Within rev-vdW-DF2, Hg3TeI2 (P1) is found to have a formation energy from the elements of -0.14 eV atom⁻¹.